Within HSE06 ΔSCF on r2SCAN+rVV10 geometries, a surface Hf atom (bonded to 5 O, and to F of the adsorbate; 1.2 Å below the adsorbate-free surface's top heavy atom) beside reacted WF6 (split into F5W (on Hf and O) and F (on Hf)) on clean (-111) face of HfO2 in the monoclinic phase (θ = 0.76 nm⁻²) (remark: its lab check passed, but had no case like this; other products may be lower; less sure for a transition metal in a compound) is found to have a core-level Hf 4f7/2 binding-energy shift (relative to the substrate's own line) of 0.46 eV.